Calculated properties

Q: What does SevenNet-l3i5 (machine-learned potential) give for a neutral Sb vacancy (site 5 of 6) in a sheet of Sb6S4Te5 (30-atom cell, from the pure elements)?
A: The E_f is 0.80 eV.

Q: What does PBEsol give for a neutral O-site vacancy (V_{O}) (site 1 of 6) in BaLaZnNbO₆ (space group P1, triclinic) (40-atom cell, chemical potentials of the pure elements)?
A: The E_f is 5.17 eV.

Task: estimate the AM05 result for a neutral Mo-site vacancy (V_{Mo}) in WMoGe₂Si₂ (space group Amm2, orthorhombic) (36-atom cell, chemical potentials of the pure elements) (remark: doubtful: it includes the strain energy of another functional's geometry).
Answer: E_f 2.99 eV

Q: What does SevenNet-l3i5 (machine-learned potential) give for neutral H at an interstitial site (Hᵢ) in RuSn (space group Pm3̄m, cubic) (Sn-rich case, periodic cell with 32 atoms)?
A: The E_f is 0.69 eV.

Q: What does rVV10 give for a neutral Ga-site vacancy (V_{Ga}) (site 5 of 8) in Ga₈Te₃Se₃S₂ (space group Cm, monoclinic) (32-atom cell, chemical potentials of the pure elements)?
A: The E_f is 1.79 eV.

Task: estimate the SOGGA11 result for neutral H at an interstitial site (Hᵢ) in BaPd₂Al₅ (space group Immm, orthorhombic) (32-atom cell, chemical potentials of the pure elements) (remark: doubtful: it includes the strain energy of another functional's geometry).
Answer: E_f -0.18 eV

Task: estimate the r2SCAN result for neutral Al on the In site (Al_{In}) in InAl₃P₂As₂ (space group P3m1, trigonal) (72-atom cell, chemical potentials of the pure elements).
Answer: E_f -0.81 eV

Task: estimate the r²SCAN+D3(BJ) result for neutral Se on the Te site (Se_{Te}) (site 2 of 2) in Pt₅S₅Se₃Te₂ (space group P3m1, trigonal) (45-atom cell, chemical potentials of the pure elements).
Answer: E_f -0.28 eV